Calculated properties

the reaction CHCCHCHCHC* → CCHCHCHC* + CH* on Ru/Si-terminated CsCl-type RuSi(110) was studied in rev-vdW-DF2 (remark: this method missed its lab check; the barrier may be too low, as DFT didn't follow the whole path), where its activation energy (E_a) relative to the adsorbed reactant state equals 1.52 eV.

the H-transfer step from adsorbed CHCCHCHCC to the Mo(110) surface, CHCCHCHCC* → CCCHCHCC* + H* was studied in optB88-vdW//rev-vdW-DF2 (remark: the same calculation in rev-vdW-DF2 missed its lab check), where its activation energy (E_a) relative to the adsorbed reactant state equals 1.21 eV.

AlH2(CH3)* dissociation to AlH(CH3)* + H* on the (110) face of the γ phase of TiAl, Al-terminated was studied in RPBE//rev-vdW-DF2, where its activation energy (E_a) relative to the adsorbed reactant state equals 0.01 eV and its energy of the activated complex relative to the reactant in the gas phase equals -1.49 eV.

the reaction dmap* → CH3N(CH2)CH2CH(CH3)O* + H* on Ni-terminated δ-Ni2Si(100) (axes b < a < c) (dmap: 1-dimethylamino-2-propoxide) was studied in rev-vdW-DF2 (remark: this method missed its lab check), where its activation energy (E_a) relative to the adsorbed reactant state equals 1.04 eV.

Within RPBE//rev-vdW-DF2, the reaction SiBr3I* → SiBr3* + I* on Si-terminated ZrSi2(021) (axes c < a < b) (remark: the saddle is mainly another motion than the bond's breaking; the reactant is unbound in this method, so this means little) is found to have an activation energy (E_a) relative to the adsorbed reactant state of 0.18 eV.

the decomposition of CH3CH2CH2CH2* into CH3CH2CH2CH* and H* over Ni/Si-terminated NiSi(010) (lattice constants ordered b < a < c) was studied in RPBE//rev-vdW-DF2, where its activation energy (E_a) relative to the adsorbed reactant state equals 1.53 eV.

Within optB88-vdW//rev-vdW-DF2, Mo(CO)2* → Mo(CO)* + CO* on the Mo/N-terminated β-Mo2N(001) surface (remark: the same calculation in rev-vdW-DF2 missed its lab check; the surface itself rearranges; the saddle has no imaginary mode on a rigid slab) is found to have an activation energy (E_a) relative to the adsorbed reactant state of 1.00 eV.

Within RPBE//rev-vdW-DF2, the reaction Ti(N(CH3)2)2(NH)* → Ti(N(CH3)2)2* + NH* on N/Ti-terminated TiN(100) is found to have an activation energy (E_a) relative to the adsorbed reactant state of 2.62 eV.

NH* + * → H* + N* on Si-terminated tetragonal WSi2(112), with * a surface site was studied in r2SCAN+rVV10//rev-vdW-DF2 (remark: the same calculation in rev-vdW-DF2 missed its lab check; the surface itself rearranges), where its activation energy (E_a) relative to the adsorbed reactant state equals 1.35 eV.

Within RPBE//rev-vdW-DF2, the reaction Ti(CH3)Cl2* → Ti(CH3)Cl* + Cl* on Si-terminated C54-TiSi2(111) (remark: a pose that displaces a surface atom is lower) is found to have an activation energy (E_a) relative to the adsorbed reactant state of 0.18 eV.

Within rev-vdW-DF2, the H-transfer step from adsorbed AlHI2 to the Cu(111) surface, AlHI2* → AlI2* + H* (remark: this method missed its lab check) is found to have an activation energy (E_a) relative to the adsorbed reactant state of 0.28 eV and an energy of the activated complex relative to the reactant in the gas phase of -1.94 eV.

the reaction Ir(EtCp)(cod)* → Ir(cyclo[CCH2CH2CHCHCH2CH2CH])(EtCp)* + H* on Ir(111) precovered with 5.6 NH per nm² (1.61 nm² cell, cod: 1,5-cyclooctadiene) was studied in rev-vdW-DF2 (remark: this method missed its lab check on clean surfaces' barriers; the layer has a lower arrangement that the search missed; the layer rearranges into a higher form than its reference, and a lower one may exist; the search may have missed a lower arrangement of the layer), where its activation energy (E_a) relative to the adsorbed reactant state equals 1.34 eV.